Computed values

We ran PBE0-D4//rev-vdW-DF2 on solid Hf2(acac)2(OiPr)6 (molecular solid, space group P1̄, 1 formula unit in the primitive cell, assumed isostructural with the zirconium analog) (remark: the same calculation in rev-vdW-DF2 missed its lab check on differences between like compounds; melting and decomposition are ignored; this method overstates metal-organics' vapor pressures, on average over tenfold) and found that its log10 of the vapor pressure in Pa (25 °C) is -0.8, its log10 of the vapor pressure in Pa (100 °C) is 3.9, its log10 of the vapor pressure in Pa (150 °C) is 6.1, its log10 of the vapor pressure in Pa (200 °C) is 7.8 and its sublimation temperature at a vapor pressure of 1 Torr is 340 K.
We ran r2SCAN-D4//rev-vdW-DF2 on OsF₆(s) (molecular solid, orthorhombic Pnma, 4 formula units per unit cell) (remark: the same calculation in rev-vdW-DF2 missed its lab check on differences between like compounds; melting and decomposition are ignored; the crystal's vibrations may need more k-points; the crystal's electronic state is unsure; a free molecule's electronic state is unsure) and found that its log10 of the vapor pressure in Pa (-125 °C) is -0.5, its log10 of the vapor pressure in Pa (-75 °C) is 3.1, its log10 of the vapor pressure in Pa (-25 °C) is 5.2, its log10 of the vapor pressure in Pa (25 °C) is 6.6 and its sublimation temperature at a vapor pressure of 1 Torr is 182 K.